According to r2SCAN (VASP), substitutional Zr solute on the Au site at a coherent (111) twin boundary in Au (space group Fm$\bar{3}$m) (remark: not checked against measurements) has an E$_{seg}$ at the site nearest the fault plane, negative for binding of 0.041 eV and an E$_{seg}$ at the most stable site near the fault, negative for binding of -0.007 eV.
At the RPBE on rescaled rev-vdW-DF2 geometries level, one Nb dopant at a first-layer Ti lattice site of the Ti(0001) slab (remark: the same calculation in rev-vdW-DF2 missed its lab check on pure metals; magnetic, but relaxed without spin; reference state: magnetic, but relaxed without spin) shows an energy of the impurity at this site relative to the same kind of site 4.5 Å deep (negative means more stable here) of 0.01 eV.
At the r2SCAN (VASP) level, S solute atom at an Se lattice site near the I2 SF on (0001) of cadmium selenide CdSe (space group P6$_{3}$mc) (in the q = 0 charge state) (remark: not checked against measurements) shows an E$_{seg}$ at the site nearest the fault plane, negative for binding of 0.006 eV and an E$_{seg}$ at the most stable site near the fault, negative for binding of 0.001 eV.
At the PBEsol on r2SCAN geometries level, Li in an interstitial site at the intrinsic (111) stacking fault in zinc sulfide ZnS (space group F$\bar{4}$3m) (in the q = +1 charge state) (remark: not checked against measurements) shows a minimum segregation energy over sites in the planar fault, for the side of the polar fault on which the defect has the lower energy, negative if bound to the fault of 0.000 eV and a segregation energy (on the site near the fault that is lowest in r2SCAN, but not in this method, negative if bound, from the side of the polar fault on which the guest's energy is lower) of 0.014 eV.
According to RPBE on rescaled rev-vdW-DF2 geometries, a single Ge-for-Si substitution in the surface plane of Ti$_{5}$Si$_{3}$(0001) with mixed Si/Ti termination (remark: the same calculation in rev-vdW-DF2 missed its lab check on pure metals; reference state: run without spin, though it may be magnetic) has an energy of the impurity at this site relative to the same kind of site 5.1 Å deep (negative means more stable here) of -0.39 eV.
At the RPBE on r2SCAN geometries level, Mo solute atom at an Hf lattice site near the I2 SF on (0001) of Hf (space group P6$_{3}$/mmc) (remark: not checked against measurements; a lower structure may be missing) shows an E$_{seg}$ at the site nearest the fault plane, negative for binding of -0.114 eV.
At the r2SCAN+rVV10 on rescaled rev-vdW-DF2 geometries level, the Al-terminated NiAl(100) slab with one Ga atom substituted for Al in its uppermost atomic plane (remark: the same calculation in rev-vdW-DF2 missed its lab check on pure metals) shows an energy of the impurity at this site relative to the same kind of site 5.7 Å deep (negative means more stable here) of -0.38 eV.
According to HSE06 on r2SCAN geometries (VASP), C-site V at the (111) ISF in C (space group Fd$\bar{3}$m) (in the q = +1 charge state) (remark: not checked against measurements; a lower structure may be missing) has an E$_{seg}$ at the site nearest the fault plane, negative for binding of -0.465 eV.
At the RPBE on rescaled rev-vdW-DF2 geometries level, Pd in place of one Co atom 0.9 Å below the Co/Si-terminated CoSi(100) surface (remark: the same calculation in rev-vdW-DF2 missed its lab check on pure metals) shows an energy of the impurity at this site relative to the same kind of site 4.3 Å deep (negative means more stable here) of -0.62 eV.
According to r2SCAN (VASP), interstitial Cu at the double Shockley stacking fault (6,2) on (0001) in SiC (space group P63mc) (4H polytype, Zhdanov numbers counted towards the Si face, charge +1) (remark: not checked against measurements; the roomier sites of the hexagonal layers at the fault's edges weren't tried; uncertain by about 0.01 eV from the potential step across the fault) has a guest–fault segregation energy from the favourable side of the polar fault, lowest site near its centre, negative if bound of 0.009 eV.
According to BEEF-vdW on rescaled rev-vdW-DF2 geometries, the Sb_Si defect 0.4 Å beneath the Sc-terminated (010) surface of ScSi (axes c < a < b, Sb relaxes off the site) (remark: the same calculation in rev-vdW-DF2 missed its lab check on pure metals; run without spin, though it may be magnetic; reference state: run without spin, though it may be magnetic) has an energy of the impurity at this site relative to the same kind of site 5.4 Å deep (negative means more stable here) of -0.92 eV.
According to BEEF-vdW on rescaled rev-vdW-DF2 geometries, substitutional Ta replacing one N atom in the outermost plane of the N-terminated ε-TaN(10$\bar{1}$1) surface (Ta does not stay on-site when relaxed) (remark: the same calculation in rev-vdW-DF2 missed its lab check on pure metals; reference state: metastable, as a structure with a displaced host atom lies over 1 eV lower) has an energy of the impurity at this site relative to the same kind of site 4.8 Å deep (negative means more stable here) of -6.08 eV.